Calculated properties

transition-state theory on optB88-vdW//r2SCAN+rVV10 run on methylated a-SiO2 representing SiOCH, with surface densities of 2.8 nm⁻² for Si-CH3 and 1.4 nm⁻² for OH, reaction O-H* + Ta(NMe2)5 → O-Ta(NMe2)4* + HNMe2 (Ta(NMe2)5 = pentakis(dimethylamido)tantalum) at a full inhibitor layer of acetic acid (bound by AcOH + OH* → C2H3O2* + H2O; 0.7 per nm²), surface cell area 1.45 nm², p = 10 Pa (remark: not checked against measurements; one patch of a glass that a learned potential made; the slab may have a lower form; with estimated vibrations) finished: Arrhenius activation energy Ea with the adsorbed state as initial state, T = 250 °C = 0.81 eV, log10(k/s⁻¹) from the adsorbed state at 250 °C = 6.1, base-10 logarithm of the reverse rate coefficient in s⁻¹ at 250 °C = 4.3, log10 of the reaction probability per surface collision at 250 °C = -5.7